First-principles data

Ni4ScAs2 (P4_2/mnm)
functional: r²SCAN
volumetric mass density: 7.75 g/cc
E_hull (compound itself excluded from the hull): -22 meV per atom
cohesive energy (E_coh): 4.66 eV per atom
DOS at E_F: 0.62 per eV per atom